First-principles data

crystal & space group & theory & result \\
\hline
C9H12BrNO3S & P-1 & r2SCAN+rVV10 & E$_{f}$ -0.21 eV atom⁻¹ \\
Ba$_{3}$Cu$_{2}$Au$_{4}$ & #12 & DFT-r2SCAN & elastic shear modulus 20.6 GPa; Young's modulus 54.4 GPa; Poisson coefficient 0.32; crystal density 9.02 g/cc; bulk modulus (K) 48.2 GPa; A$_{U}$ 0.22 \\